First-principles data

crystal & symmetry & case & theory & remark & result \\
\hline
layered hexagonal (held flat) GaN with Be on 25% of the cation sites and Ge on 25% of the cation sites & - & stress-free, one quasi-random Ga24Be12Ge12N48 cell & LDA & not checked against measurements & a-axis lattice constant 3.144 Å; unit-cell parameter c 4.740 Å \\
hydroxylated α-Al2O3(0001) with a bridging OH density of 15.3 nm⁻² & - & band of the bend of OH bonded to two Al (mixed with the bend of CH bonded to two C; the 4th highest in wavenumber of 4 such; one mode per cell) at the reacting site after the step O-H* + Hf(MeCp)2Me(OMe) → O-Hf(MeCp)2(OMe)* + CH4, 1.4 nm² surface cell & r2SCAN+rVV10 & the product may have lower forms; less sure, as it couples to atoms that were held & contrib. of named motion to band 34 % \\
P at a subsurface interstitial site of Ru(10-10) & - & P areal density 1.4 nm⁻², energetically preferred site between 2.15 and 4.3 Å deep & rev-vdW-DF2 & metastable, as a structure with a displaced host atom lies over 1 eV lower & maximum displacement of the host atoms 0.71 Å; energy penalty for host lattice deformation 3.67 eV \\
rearranged form of bare monoclinic ZrO2(001), after replacing 2.8 O per nm² by S & - & reaction O(surface) + H2S(g) → S(surface) + H2O(g), 1.07 nm² supercell & HSE06//r2SCAN+rVV10 & not checked against measurements & mean reaction energy between zero coverage and this coverage -0.20 eV; coverage-averaged reaction energy, 0.9 nm⁻² → this coverage -0.17 eV \\
amorphous In-Ga oxide (In:Ga = 2:1) & - & O atom (bonded to 4 In; 3.82 Å from the defect) at interstitial H (charge +1; as a hydroxyl; nearest metals In at 2.5 Å, In at 2.5 Å, In at 2.6 Å, In at 2.9 Å and Ga at 3.0 Å) & HSE06 on r2SCAN geometries & such values missed their lab check; a learned potential made the glass & ¹⁷O quadrupole coupling constant (C_Q) 4.67 MHz \\
solid Hf(C6H10NO)2(NEt2)2 (C6H10NO has SMILES CN=C(C)C=C(C)[O-]) & - & molecular crystal, SG C2/c, 2 f.u./primitive cell, hypothetical packing modeled on the Zr analog & PBE0-D4//rev-vdW-DF2 & the same calculation in rev-vdW-DF2 missed its lab check on differences between like compounds & enthalpy change on sublimation at 298 K 108.4 kJ mol⁻¹ \\
C & Fd-3m & defect pair of the vacancy and a substitutional Si dopant, charge 0, spin 1, about D3d symmetry, nucleus: C with 4 C at 1.53 to 1.55 Å, 2.46 Å from the atom with the most spin, mean of 12 alike & PBEsol on HSE06 geometries & - & A_iso(¹³C) 3.17 MHz; b(¹³C) (where A∥ = a + 2b) 1.30 MHz; net spin within the atom's Voronoi cell 0.018 electrons \\
beta-Si3N4 & P6_3/m & substitutional Ir impurity at the Si site, net charge +1 e & r2SCAN + T-matrix & not checked against measurements; the defect's scattering is probably a little low; a charged defect's resonance can depend on the cell's size; this method makes the pure crystal's conductivity far too high & lowest resonant phonon-scattering frequency, sharp or broad, from the scattering phase shifts 2.5 THz \\
monoclinic HfO2 & P2_1/c & defect pair of a substitutional W impurity at the Hf site and a substitutional Si impurity at the Hf site, net spin moment: 1 μB for charge +1, 2 μB for charge 0, metastable defect configuration for charge +1 & r2SCAN & - & configuration-coordinate difference ΔQ between the q = +1 and q = 0 equilibrium geometries 1.70 amu^½ Å; maximum ionic displacement between the +1 and 0 charge states 0.11 Å \\
β-Ga2O3 & - & substitutional vanadium impurity at the Ga site, charge +1, spin 1/2, on the Ga site with 6 O at a mean 2.00 Å, about Cs symmetry, nucleus: Ga with 4 O at 1.82 to 1.87 Å, 3.32 Å from the atom with the most spin, mean of 2 alike & PBEsol on HSE06 geometries & the isotropic part lacks core polarization & A_iso(⁶⁹Ga) 74.5 MHz; ⁶⁹Ga anisotropic hyperfine parameter b (A∥ = a + 2b) 2.63 MHz \\
gaseous Sn(OtBu) & - & name: (tert-butoxo)tin & binary-encounter-Bethe (BEB) theory on G0W0 levels//ωB97X-D3(BJ) & not checked against measurements & electron-impact TICS at 50 eV 17.6 Å²; electron-impact TICS at 70 eV 18.2 Å²; electron-impact TICS at 100 eV 17.4 Å²; electron-impact TICS at 200 eV 13.5 Å²; electron-impact TICS at 500 eV 7.82 Å²; electron-impact TICS at 1000 eV 4.71 Å² \\
reaction Hf(CH3O)(MeCp)2(CH3)* → Hf(CH3O)(MeCp)2* + CH3* on Hf/N-terminated HfN(100) & - & - & harmonic transition-state theory on RPBE//rev-vdW-DF2 & DFT didn't follow the whole path & log10 of the reverse rate coefficient in s⁻¹ per surface site at 300 °C, for unit coverages of the reacting species 0.8; log10 of the reaction probability per incident gas molecule at 300 °C -18.8 \\
(100)-oriented orthorhombic Hf0.5Zr0.5O2 on amorphous SiO2 & - & O atom (bonded to 1 H at 0.96 Å and 1 Si at 1.65 Å with an angle of 115°; bonded to the added H; 1.3 Å into the amorphous SiO2 from the interface) at interstitial H (charge +1; 2.1 Å into the amorphous SiO2 from the interface) in a stack & r2SCAN ΔSCF on HSE06 geometries & atoms' shifts narrowly missed their lab check; one small model of the interface; the alloy is an ordered stand-in; includes this model's interface dipole & ΔBE O 1s vs. the mean reference line in pristine orthorhombic Hf0.5Zr0.5O2 2.26 eV \\
a-InGaZnO (In:Ga:Zn = 1:1:2) & - & O atom (neighbours Zn at 1.89 Å (which has 4 O), Zn at 1.96 Å (4 O), In at 2.14 Å (5 O); 2.31 Å from the defect) at an O vacancy (charge +2; the missing O was bonded to 2 In and 2 Zn; nearest metals Zn at 2.3 Å, In at 2.3 Å, In at 2.3 Å, Zn at 2.8 Å and Zn at 3.2 Å) & r2SCAN with a full core hole & such values missed their lab check; a learned potential made the glass & change in oxygen K-edge X-ray absorption onset energy from that of the same atom without the defect -0.39 eV; change in oxygen K-edge X-ray absorption centroid energy from that of the same atom without the defect -0.02 eV \\
the aqueous cleavage of the Si-C bond of Si(OH)3-CH2F (a cluster model of a low-k film, as made or after a plasma) by HF2⁻ & - & 3 further explicit waters, etchant at 1 mol/L, associative path & DLPNO-CCSD(T)/CBS//B3LYP-D4 plus ωB97M-V/SMD solvation & this method missed its lab check; the change with temperature is unreliable; B3LYP-D4 and ωB97M-V disagree, so the saddle may be misplaced & per-bond log10 TST rate (rate in s⁻¹) for 1 M etchant at T = 80 °C -8.5 \\
TiSi & Pnma & substitutional K impurity at the Si site & RPBE on r2SCAN geometries & not checked against measurements & dissolution energy of K with elemental bulk K and Si as reference states 6.89 eV \\